DFT results

With r2SCAN, we obtain for nickel impurity at the (10$\bar{1}$2)[1$\bar{2}$10] symmetric tilt boundary in hexagonal close-packed ruthenium (solute concentration at the boundary of 1 atom/0.69 nm²) (remark: not checked against measurements) a free surface segregation energy E$_{seg}$ (bulk Ru substitutional reference, most stable site on either fracture surface, exothermic negative) of -0.61 eV.
Calculations on Si at the Ru(0001)/TiN(111) coincidence interface with N-terminated TiN (interfacial solute density of one atom per 1.01 nm², 16:13 surface cells in coincidence at 13.9°, TiN side strained by 0.3% and 0.3%) with r2SCAN (remark: not checked against measurements; an idealized interface, with no sites tried inside the TiN) yield an E$_{seg}$^FS, solute from a bulk substitutional site in Ru to the TiN fracture surface (negative = binding) of -1.13 eV.